{"formula": "KPH2Cl8", "sg": "P-1", "xc": "DFT-HSE06", "computed least direct gap [eV]": 3.44, "computed band gap with spin-orbit coupling [eV]": 3.34}
{"formula": "La4IrSn2", "sg": "C2/m", "xc": "DFT-r2SCAN", "plasma frequency [eV]": 2.35, "rms Fermi velocity [×10⁵ m/s]": 2.58, "resistivity times mean free path [×10⁻¹⁶ Ω m²]": 24.8, "lowest plasma frequency [eV]": 2.03, "highest plasma frequency [eV]": 2.84, "resistivity times mean free path along best axis [×10⁻¹⁶ Ω m²]": 17.9}
{"formula": "Ba1 Cu2 O7 Sr1 Tl1 Y1", "sg": "Pm, no. 6", "xc": "DFT-r2SCAN", "energy above hull [meV/atom]": 0.0, "cohesive energy [eV/atom]": 4.99, "density [g/cm³]": 6.98, "formation energy with spin-orbit coupling [eV/atom]": -2.086}
{"formula": "Cu1 Ge2 La1 Mg1", "sg": "I-4m2, no. 119", "xc": "DFT-r2SCAN", "computed band gap [eV]": 0.0}